Simulation summary

r2SCAN ΔSCF on r2SCAN+rVV10 geometries predicts that a C atom (bonded to 2 C and F) of intact adsorbed hexafluorobutadiene on hydroxylated (-111) surface of monoclinic ZrO2 with 4.5 bridging OH groups per nm² (surface concentration Γ = 0.75 nm⁻²) (remark: not checked against measurements) has a C 1s XPS binding-energy shift vs. the C with 2 C and F neighbors in gas-phase C4F6 of -2.38 eV, an initial-state part of the C 1s shift (relative to C bonded to 2 C and F in gaseous C4F6) of -1.04 eV and a final-state (screening) part of the C 1s shift (relative to C bonded to 2 C and F in gaseous C4F6) of -1.34 eV.